First-principles data

Task: estimate the vdW-DF2 result for orthorhombic copper germanium sulfide (Imm2, #44).
Answer: near-Fermi-level density of states (DOS, window half-width ≈ 0.4 eV) 0.143 states/eV per atom